DFT results

When an In atom (bonded to 5 O at 2.08 to 2.27 Å) in amorphous InGaZnO4 (defect-free, quenched sample 3) is calculated with LAK on r2SCAN geometries (remark: such values missed their lab check, which had only other elements; a learned potential made the glass), the ¹¹⁵In NMR quadrupolar coupling parameter C_Q is -160 MHz.